Q: What does SevenNet-l3i5 (machine-learned potential) give for neutral antisite titanium on the aluminum sublattice in hexagonal Ti2PtAl3 (#194) (36-atom cell, from the pure elements)?
A: The defect formation energy is 0.6 eV.

Task: estimate the OFR2 result for Pb2GeSe3 (C2/m).
Answer: volume 26 A^3/atom